{"compound": "Pd3In", "space_group": "Pm-3m", "method": "RPBE", "remark": "not checked against measurements", "ρ₀λ figure of merit in the constant-mean-free-path approximation [×10⁻¹⁶ Ω m²]": 10.4}
{"compound": "Ti5Al2C3", "space_group": "R-3m", "system": "DFT-r2SCAN optimised crystal structure", "method": "DFT (PBEsol)", "ρ₀λ product along a (constant mean free path approximation) [×10⁻¹⁶ Ω m²]": 13.8, "ρ₀λ product along c (constant mean free path approximation) [×10⁻¹⁶ Ω m²]": 75.0, "resistivity-mean free path product ρλ in the constant-λ approximation (from the orientationally averaged conductivity) [×10⁻¹⁶ Ω m²]": 19.0}
{"compound": "OsSi2", "space_group": "C2/m", "system": "r2SCAN structure, axes b < c < a", "method": "LAK", "remark": "its Fermi surface is small, so slight doping could change this greatly; it has a gap, or nearly one, in some functional, so may be no metal", "resistivity-mean free path product ρλ in the constant-λ approximation (from the orientationally averaged conductivity) [×10⁻¹⁶ Ω m²]": 193}
{"compound": "hexagonal PdTe", "system": "DFT-r2SCAN optimised crystal structure", "method": "DFT (PBEsol)", "ρ₀λ product along a (constant mean free path approximation) [×10⁻¹⁶ Ω m²]": 13.6, "ρ₀λ product along c (constant mean free path approximation) [×10⁻¹⁶ Ω m²]": 7.57, "resistivity-mean free path product ρλ in the constant-λ approximation (from the orientationally averaged conductivity) [×10⁻¹⁶ Ω m²]": 10.7}
{"compound": "ZrPtAl", "space_group": "P-62c", "system": "DFT-r2SCAN optimised crystal structure", "method": "HSE06 hybrid DFT", "ρ₀λ product along a (constant mean free path approximation) [×10⁻¹⁶ Ω m²]": 49.0, "ρ₀λ product along c (constant mean free path approximation) [×10⁻¹⁶ Ω m²]": 14.9, "resistivity-mean free path product ρλ in the constant-λ approximation (from the orientationally averaged conductivity) [×10⁻¹⁶ Ω m²]": 27.7}
{"compound": "Pd5B2", "space_group": "C2/c", "system": "r2SCAN-optimized geometry with lattice parameters b < c < a", "method": "r2SCAN meta-GGA", "resistivity-mean free path product ρλ in the constant-λ approximation (from the orientationally averaged conductivity) [×10⁻¹⁶ Ω m²]": 15.1}
{"compound": "theta-TaN", "space_group": "P-6m2", "method": "LAK", "remark": "not checked against measurements", "ρ₀λ product along a (constant mean free path approximation) [×10⁻¹⁶ Ω m²]": 241, "ρ₀λ product along c (constant mean free path approximation) [×10⁻¹⁶ Ω m²]": 515, "directionally averaged resistivity–mean free path product, constant-λ approximation [×10⁻¹⁶ Ω m²]": 293}
{"compound": "Mg2Rh", "space_group": "I4/mmm", "method": "RPBE", "remark": "not checked against measurements", "ρ₀λ product along a (constant mean free path approximation) [×10⁻¹⁶ Ω m²]": 15.0, "ρ₀λ product along c (constant mean free path approximation) [×10⁻¹⁶ Ω m²]": 11.2, "directionally averaged resistivity–mean free path product, constant-λ approximation [×10⁻¹⁶ Ω m²]": 13.5}
{"compound": "Li2IrIn", "space_group": "F-43m", "system": "DFT-r2SCAN optimised crystal structure", "method": "LAK", "ρ₀λ figure of merit in the constant-mean-free-path approximation [×10⁻¹⁶ Ω m²]": 11.5}
{"compound": "Pt2CdZn", "space_group": "P4/mmm", "system": "r2SCAN structure", "method": "DFT (PBEsol)", "ρ₀λ product along a (constant mean free path approximation) [×10⁻¹⁶ Ω m²]": 13.1, "ρ₀λ product along c (constant mean free path approximation) [×10⁻¹⁶ Ω m²]": 9.56, "resistivity-mean free path product ρλ in the constant-λ approximation (from the orientationally averaged conductivity) [×10⁻¹⁶ Ω m²]": 11.6}
{"compound": "LaIr2Si2", "space_group": "I4/mmm", "system": "r2SCAN structure", "method": "DFT (PBEsol)", "ρ₀λ product along a (constant mean free path approximation) [×10⁻¹⁶ Ω m²]": 26.1, "ρ₀λ product along c (constant mean free path approximation) [×10⁻¹⁶ Ω m²]": 11.6, "resistivity-mean free path product ρλ in the constant-λ approximation (from the orientationally averaged conductivity) [×10⁻¹⁶ Ω m²]": 18.4}
{"compound": "Ni2B", "space_group": "I4/mcm", "method": "HSE06 hybrid DFT", "remark": "not checked against measurements; this method has a lower state, which isn't used", "ρ₀λ product along a (constant mean free path approximation) [×10⁻¹⁶ Ω m²]": 8.94, "ρ₀λ product along c (constant mean free path approximation) [×10⁻¹⁶ Ω m²]": 6.10, "directionally averaged resistivity–mean free path product, constant-λ approximation [×10⁻¹⁶ Ω m²]": 7.74}